Calculated properties

MACE-MPA-0 (machine-learned potential) predicts that Ni2ZnSb (Fm-3m) has a polycrystalline shear modulus in the Voigt-Reuss-Hill approximation of 12.58 GPa, a polycrystalline Young's modulus (Hill) of 36.50 GPa, an elastic modulus C11 of 125.9 GPa, an elastic modulus C12 of 121.0 GPa, an elastic modulus C44 of 31.13 GPa and a ν (Hill average) of 0.450.
Stillinger-Weber (force field) predicts that Hg5SSe2Te2 (#160) has a polycrystalline shear modulus in the Voigt-Reuss-Hill approximation of 16.47 GPa, a polycrystalline Young's modulus (Hill) of 44.42 GPa, an elastic modulus C11 of 71.07 GPa, an elastic modulus C12 of 37.73 GPa, an elastic modulus C13 of 36.03 GPa and an elastic modulus C33 of 78.27 GPa.
MACE-MPA-0 (machine-learned potential) predicts that ordered Mg0.75Cd0.25O (#25) has a polycrystalline shear modulus in the Voigt-Reuss-Hill approximation of 39.82 GPa, a polycrystalline Young's modulus (Hill) of 106.4 GPa, a ν (Hill average) of 0.336, a speed of sound (longitudinal, polycrystalline) of 6.256 km s⁻¹, a polycrystalline shear wave velocity of 3.111 km s⁻¹ and an elastic Debye temperature θ_D of 446.9 K.
PET-OMAD-S (machine-learned potential) predicts that Hg2MgSe4Zn (#160) has a polycrystalline shear modulus in the Voigt-Reuss-Hill approximation of 15.42 GPa, a polycrystalline Young's modulus (Hill) of 42.02 GPa, an elastic modulus C11 of 75.37 GPa, an elastic modulus C12 of 39.91 GPa, an elastic modulus C13 of 36.13 GPa and an elastic modulus C33 of 84.27 GPa.
PET-OMAD-S (machine-learned potential) gives ordered CdTe0.75Se0.25 (#215) a polycrystalline shear modulus in the Voigt-Reuss-Hill approximation of 13.16 GPa, a polycrystalline Young's modulus (Hill) of 35.84 GPa, a highest zone-center phonon frequency of the computed cell of 164.4 1/cm, a formation energy referenced to the F-43m phases of CdTe and CdSe of 10.43 meV per atom, a ν (Hill average) of 0.361 and a speed of sound (longitudinal, polycrystalline) of 3.235 km s⁻¹.
DFT (PBEsol) gives Hg2SnSiAs4 (I-4) a polycrystalline shear modulus in the Voigt-Reuss-Hill approximation of 26.87 GPa, a polycrystalline Young's modulus (Hill) of 70.20 GPa, an elastic modulus C11 of 85.28 GPa, an elastic modulus C12 of 47.82 GPa, an elastic modulus C13 of 49.47 GPa and an elastic modulus C33 of 80.06 GPa.
MACE-MPA-0 (machine-learned potential) gives NaVNiAs2 (I-4m2) a polycrystalline shear modulus in the Voigt-Reuss-Hill approximation of 13.34 GPa, a polycrystalline Young's modulus (Hill) of 35.24 GPa, an elastic modulus C11 of 78.79 GPa, an elastic modulus C12 of 37.78 GPa, an elastic modulus C13 of 22.44 GPa and an elastic modulus C33 of 27.33 GPa.
MACE-MPA-0 (machine-learned potential) predicts that magnesium gallate (#63) has a polycrystalline shear modulus in the Voigt-Reuss-Hill approximation of 78.68 GPa, a polycrystalline Young's modulus (Hill) of 205.1 GPa, a ν (Hill average) of 0.303, a speed of sound (longitudinal, polycrystalline) of 7.078 km s⁻¹, a polycrystalline shear wave velocity of 3.759 km s⁻¹ and an elastic Debye temperature θ_D of 586.4 K.
PET-OMAD-S (machine-learned potential) gives Al2W5 (R-3m) a polycrystalline shear modulus in the Voigt-Reuss-Hill approximation of 66.35 GPa, a polycrystalline Young's modulus (Hill) of 181.2 GPa, an elastic modulus C11 of 371.8 GPa, an elastic modulus C12 of 186.2 GPa, an elastic modulus C13 of 118.4 GPa and an elastic modulus C33 of 431.5 GPa.
PET-OMAD-S (machine-learned potential) predicts that Al2PdSe4 (#121) has a polycrystalline shear modulus in the Voigt-Reuss-Hill approximation of 12.58 GPa, a polycrystalline Young's modulus (Hill) of 33.75 GPa, an elastic modulus C11 of 53.38 GPa, an elastic modulus C12 of 44.45 GPa, an elastic modulus C13 of 25.14 GPa and an elastic modulus C33 of 38.93 GPa.
DFT (PBEsol) predicts that Cu2In2S3Te (#5) has a polycrystalline shear modulus in the Voigt-Reuss-Hill approximation of 24.38 GPa, a polycrystalline Young's modulus (Hill) of 65.35 GPa, a highest zone-center phonon frequency of the computed cell of 300.4 1/cm, a formation energy referenced to the I-42d phases of CuInS2 and CuInTe2 of 25.03 meV per atom, a ν (Hill average) of 0.340 and a speed of sound (longitudinal, polycrystalline) of 4.355 km s⁻¹.
DFT (PBEsol) predicts that CsGeSbI6 (P312) has a polycrystalline shear modulus in the Voigt-Reuss-Hill approximation of 3.46 GPa, a polycrystalline Young's modulus (Hill) of 9.30 GPa, an elastic modulus C11 of 17.35 GPa, an elastic modulus C12 of 8.59 GPa and an elastic modulus C13 of 7.85 GPa.
rigid-ion Morse (force field) predicts that Ca3O4Zn (#6) has a polycrystalline shear modulus in the Voigt-Reuss-Hill approximation of 19.88 GPa, a polycrystalline Young's modulus (Hill) of 55.52 GPa, a ν (Hill average) of 0.396, a speed of sound (longitudinal, polycrystalline) of 5.891 km s⁻¹, a polycrystalline shear wave velocity of 2.440 km s⁻¹ and an elastic Debye temperature θ_D of 329.6 K.
MACE-MPA-0 (machine-learned potential) predicts that AgCOsY2 (#123) has a polycrystalline shear modulus in the Voigt-Reuss-Hill approximation of 55.66 GPa, a polycrystalline Young's modulus (Hill) of 143.7 GPa, an elastic modulus C11 of 183.4 GPa, an elastic modulus C12 of 38.22 GPa, an elastic modulus C13 of 65.48 GPa and an elastic modulus C33 of 401.3 GPa.
DFT (r2SCAN) predicts that AlCo4Nb (#216) (remark: doubtful) has a polycrystalline shear modulus in the Voigt-Reuss-Hill approximation of 23.92 GPa, a polycrystalline Young's modulus (Hill) of 68.84 GPa, an elastic modulus C11 of 210.3 GPa, an elastic modulus C12 of 177.7 GPa, an elastic modulus C44 of 30.89 GPa and a ν (Hill average) of 0.439.
SevenNet-l3i5 (machine-learned potential) gives Cl4PbSn (#2) a polycrystalline shear modulus in the Voigt-Reuss-Hill approximation of 5.85 GPa, a polycrystalline Young's modulus (Hill) of 14.53 GPa, a highest zone-center phonon frequency of the computed cell of 207.0 1/cm, a formation energy referenced to the P21/m phases of PbCl2 and SnCl2 of 0.327 meV per atom, a ν (Hill average) of 0.242 and a speed of sound (longitudinal, polycrystalline) of 2.030 km s⁻¹.
DFT (PBEsol) predicts that zinc titanium nitride (#156) (remark: doubtful: two programs disagree under PBEsol) has a polycrystalline shear modulus in the Voigt-Reuss-Hill approximation of 58.02 GPa, a polycrystalline Young's modulus (Hill) of 159.7 GPa, a ν (Hill average) of 0.376, a speed of sound (longitudinal, polycrystalline) of 7.216 km s⁻¹, a polycrystalline shear wave velocity of 3.212 km s⁻¹ and an elastic Debye temperature θ_D of 493.9 K.
PET-OMat-S (machine-learned potential) predicts that Co6Cu3NbTa2 (#71) has a polycrystalline shear modulus in the Voigt-Reuss-Hill approximation of 56.38 GPa, a polycrystalline Young's modulus (Hill) of 155.1 GPa, a highest zone-center phonon frequency of the computed cell of 257.6 1/cm, a formation energy referenced to the Fm-3m phases of NbCo2Cu and TaCo2Cu of -0.272 meV per atom, a ν (Hill average) of 0.376 and a speed of sound (longitudinal, polycrystalline) of 5.061 km s⁻¹.
EAM (force field) predicts that AuCuPt4 (#123) has a polycrystalline shear modulus in the Voigt-Reuss-Hill approximation of 47.94 GPa, a polycrystalline Young's modulus (Hill) of 133.8 GPa, an elastic modulus C11 of 336.1 GPa, an elastic modulus C12 of 177.5 GPa, an elastic modulus C13 of 191.5 GPa and an elastic modulus C33 of 205.8 GPa.
PET-OMAD-S (machine-learned potential) predicts that MnTa3 (#123) has a polycrystalline shear modulus in the Voigt-Reuss-Hill approximation of 53.38 GPa, a polycrystalline Young's modulus (Hill) of 147.2 GPa, an elastic modulus C11 of 266.0 GPa, an elastic modulus C12 of 183.0 GPa, an elastic modulus C13 of 155.6 GPa and an elastic modulus C33 of 295.5 GPa.
hybrid DFT (HSE06) gives CGe2Si3Sn2 (#38) a polycrystalline shear modulus in the Voigt-Reuss-Hill approximation of 56.24 GPa, a polycrystalline Young's modulus (Hill) of 137.3 GPa, a highest zone-center phonon frequency of the computed cell of 561.3 1/cm, a ν (Hill average) of 0.221, an empirical Vickers hardness estimate of 8.492 GPa and a speed of sound (longitudinal, polycrystalline) of 5.811 km s⁻¹.
PET-OMat-S (machine-learned potential) gives Al2In2PSb3 (#25) a polycrystalline shear modulus in the Voigt-Reuss-Hill approximation of 24.80 GPa, a polycrystalline Young's modulus (Hill) of 63.37 GPa, a ν (Hill average) of 0.278, an empirical Vickers hardness estimate of 3.745 GPa, a speed of sound (longitudinal, polycrystalline) of 4.172 km s⁻¹ and a polycrystalline shear wave velocity of 2.315 km s⁻¹.
PET-OMAD-S (machine-learned potential) predicts that CuMo3 (#65) has a polycrystalline shear modulus in the Voigt-Reuss-Hill approximation of 79.43 GPa, a polycrystalline Young's modulus (Hill) of 213.7 GPa, a ν (Hill average) of 0.345, a speed of sound (longitudinal, polycrystalline) of 5.770 km s⁻¹, a polycrystalline shear wave velocity of 2.804 km s⁻¹ and an elastic Debye temperature θ_D of 385.2 K.
PET-MAD-S 1.6 (machine-learned potential) predicts that Au4CaMg3 (#123) has a polycrystalline shear modulus in the Voigt-Reuss-Hill approximation of 23.58 GPa, a polycrystalline Young's modulus (Hill) of 63.59 GPa, an elastic modulus C11 of 109.5 GPa, an elastic modulus C12 of 37.30 GPa, an elastic modulus C13 of 60.18 GPa and an elastic modulus C33 of 95.82 GPa.